Calculations on a W-on-Ga substitution (WGa) in beta-Ga$_{2}$O$_{3}$ (Ga site with 6 O ligands, mean bond length 2.00 Å, net spin moment 0 μB when the charge is +3 and 1 μB when it is +2) with HISS (remark: from an extrapolated curve; such barriers missed their lab check, and real ones can be far lower) yield a classical capture barrier from the configuration-coordinate curves (electron capture at charge +3) of 0.66 eV.
Calculations on Li on Ga's site in wurtzite GaN [P63mc] (net spin 3 μB at charge +1 and 2 μB at charge 0) with DD-r2SCAN (remark: the same atoms are lower as another defect; the spin is unsure; the carrier changes its orbital on the way; from an extrapolated curve; such barriers missed their lab check, and real ones can be far lower) yield a classical capture barrier from the configuration-coordinate curves (hole capture at charge 0) of 0.03 eV and a Marcus capture barrier (hole capture at charge 0) of 0.03 eV.
Calculations on the H–C complex (H$_\text{i}$–C$_\text{O}$) in monoclinic HfO$_{2}$ (at the O site with 4 Hf neighbors (average distance 2.20 Å), spin moment 1 μB in the 0 charge state and 0 μB in the -1 charge state, with the 0 charge state in a metastable structure) with r²SCAN (remark: one charge is never the lowest (negative U); the host also self-traps holes; from an extrapolated curve; such barriers missed their lab check, and real ones can be far lower) yield a classical capture barrier from the configuration-coordinate curves (hole capture at charge -1) of 0.29 eV.
With HISS, we obtain for a Mg-on-Si substitution (MgSi) in alpha-quartz SiO$_{2}$ [P3$_{2}$21, no. 154] (net spin moment: 1 μB for charge -1, 0 μB for charge -2) (remark: the carrier changes its orbital on the way; such barriers missed their lab check, and real ones can be far lower) a classical capture barrier from the configuration-coordinate curves (electron capture at charge -1) of 1.88 eV, a Marcus capture barrier (electron capture at charge -1) of 2.38 eV and a Marcus capture barrier (hole capture at charge -2) of 0.81 eV.
Calculations on an Ag interstitial defect (Ag$_\text{i}$) in 4H-SiC (net spin moment: 0 μB for charge +1, 1 μB for charge 0) with r²SCAN (remark: one charge is never the lowest (negative U); one vibration describes it poorly; such barriers missed their lab check, and real ones can be far lower) yield a classical capture barrier from the configuration-coordinate curves (hole capture at charge 0) of 2.18 eV.
With HISS, we obtain for As on N's site in beta-Si3N4 [P63/m] (on the N site with 3 Si neighbours at a mean 1.74 Å, net spin 1 μB at charge -3 and 0 μB at charge -4) (remark: it has rearranged away from the named sites; one charge is never the lowest (negative U); an unsure charge correction; such barriers missed their lab check, and real ones can be far lower) a classical capture barrier from the configuration-coordinate curves (electron capture at charge -3) of 0.00 eV and a Marcus capture barrier (electron capture at charge -3) of 0.00 eV.
With DD-r2SCAN, we obtain for a Si-on-P substitution (SiP) in zinc-blende InP [F$\bar{4}$3m, no. 216] (net spin moment: 1 μB for charge 0, 0 μB for charge -1) (remark: from an extrapolated curve; such barriers missed their lab check, and real ones can be far lower) a classical capture barrier from the configuration-coordinate curves (electron capture at charge 0) of 0.91 eV, a classical capture barrier from the configuration-coordinate curves (hole capture at charge -1) of 0.07 eV and a Marcus capture barrier (hole capture at charge -1) of 0.04 eV.
Calculations on the vacancy–Ga complex (VO–GaZn) in monoclinic InGaZnO$_{4}$ [P2/m, no. 10] (ordered-cation cell, O site, neighbours 3 In + 1 Zn, d$_{avg}$ = 2.12 Å, M = 1 μB (q = +2), M = 0 μB (q = +1), metastable at q = +1) with DD-r2SCAN (remark: one charge is never the lowest (negative U); the pair isn't bound at some charges; one vibration describes it poorly; from an extrapolated curve; such barriers missed their lab check, and real ones can be far lower) yield a classical capture barrier from the configuration-coordinate curves (electron capture at charge +2) of 0.06 eV.
Calculations on Cu on In's site in bixbyite In2O3 [Ia-3] (on the In site with 6 O neighbours at a mean 2.18 Å, net spin 3 μB at charge +1 and 2 μB at charge 0) with HSE (remark: the spin is unsure; such barriers missed their lab check, and real ones can be far lower) yield a classical capture barrier from the configuration-coordinate curves (electron capture at charge +1) of 0.36 eV.
With r²SCAN, we obtain for a substitutional Nb dopant (NbSi) in c-Si (net spin moment: 1 μB for charge 0, 2 μB for charge -1) (remark: such barriers missed their lab check, and real ones can be far lower) a classical capture barrier from the configuration-coordinate curves (electron capture at charge 0) of 1.07 eV, a Marcus capture barrier (electron capture at charge 0) of 1.10 eV and a Marcus capture barrier (hole capture at charge -1) of 1.07 eV.
Calculations on C on N's site in wurtzite AlN [P63mc] (net spin 1 μB at charge 0 and 0 μB at charge -1) with DD-r2SCAN (remark: this level is far from its measurements; from an extrapolated curve; such barriers missed their lab check, and real ones can be far lower) yield a classical capture barrier from the configuration-coordinate curves (hole capture at charge -1) of 0.75 eV.
With HSE, we obtain for a vacancy of O next to interstitial H in wurtzite ZnO [P63mc] (net spin 0 μB at charge +3 and 1 μB at charge +2, in a metastable form at charge +3) (remark: one charge is never the lowest (negative U); the pair isn't bound at some charges; one vibration describes it poorly; such barriers missed their lab check, and real ones can be far lower) a classical capture barrier from the configuration-coordinate curves (hole capture at charge +2) of 0.00 eV.